At the r2SCAN level, Si(111) covered by Ca shows a specific interface energy γi of -1.73 J m-2. According to r2SCAN, F-terminated diamond(110) covered by AuCu₃ has a specific interface energy γi of -3.58 J m-2. At the r2SCAN level, CdZnTe₂(001) covered by Ni₂B shows a specific interface energy γi of 1.24 J m-2. At the r2SCAN level, Ni3Si on Si(001), with segregated Sb shows a specific interface energy γi of 0.90 J m-2. According to r2SCAN, Si(100) covered by CoSi, with segregated Hf has a specific interface energy γi of 1.22 J m-2. According to r2SCAN, GaN(0001̄) covered by YPd₃ has a specific interface energy γi of 1.15 J m-2. According to r2SCAN, Pt3Pb on ZnO(10-10) has a specific interface energy γi of 0.87 J m-2. At the r2SCAN level, Ga₂AsSb(110) covered by W shows a specific interface energy γi of 1.96 J m-2. According to r2SCAN, Cu3Se2 on AlGaSb2(110) has a specific interface energy γi of -0.14 J m-2. According to r2SCAN, 6H-SiC(0001) covered by GdB₂ has a specific interface energy γi of 1.53 J m-2. According to r2SCAN, ZnO(0001) covered by NbGe₂ has a specific interface energy γi of 1.33 J m-2. At the r2SCAN level, InAlP₂(110) covered by PtBi₂ shows a specific interface energy γi of 0.68 J m-2. According to r2SCAN, ZnO(0001̄) covered by ScPd₃ has a specific interface energy γi of -1.10 J m-2. At the r2SCAN level, InP(100) covered by Al shows a specific interface energy γi of 0.50 J m-2. At the r2SCAN level, Sc3CoC4 on CdZnTe2(110) shows a specific interface energy γi of -0.04 J m-2. At the r2SCAN level, H-terminated diamond(110) covered by Cd shows a specific interface energy γi of -0.57 J m-2. At the r2SCAN level, Si(100) covered by Sc₃Si₅, with segregated P shows a specific interface energy γi of 0.72 J m-2. At the r2SCAN level, Ir2Si on Si(111), with segregated Ga shows a specific interface energy γi of -0.18 J m-2. At the r2SCAN level, Cu on AlGaN2(000-1) shows a specific interface energy γi of 2.35 J m-2. At the r2SCAN level, ErS on CdTe(001) shows a specific interface energy γi of -0.01 J m-2. At the r2SCAN level, β-Ga₂O₃(001) covered by Zr₂Cu shows a specific interface energy γi of -4.04 J m-2. According to r2SCAN, 6H-SiC(0001) covered by YAu has a specific interface energy γi of 1.28 J m-2. At the r2SCAN level, Os on GaSb(110) shows a specific interface energy γi of 1.50 J m-2. According to r2SCAN, InP(110) covered by Tm has a specific interface energy γi of -3.82 J m-2. According to r2SCAN, GaP(100) covered by WRh₃ has a specific interface energy γi of 0.56 J m-2. According to r2SCAN, Ru on ZnS(110) has a specific interface energy γi of 1.86 J m-2. According to r2SCAN, ZrAl3 on AlN(0001) has a specific interface energy γi of 1.96 J m-2. According to r2SCAN, 3C-SiC(100) covered by Ti₂Pd has a specific interface energy γi of 0.90 J m-2. At the r2SCAN level, Si(100) covered by TiSi, with segregated In shows a specific interface energy γi of 1.57 J m-2. At the r2SCAN level, Sc5Sn3 on AlN(000-1) shows a specific interface energy γi of 1.63 J m-2. According to r2SCAN, Er3Si5 on AlAs(110) has a specific interface energy γi of 0.36 J m-2. At the r2SCAN level, 4H-SiC(0001̄) covered by CuAl₂ shows a specific interface energy γi of 1.45 J m-2.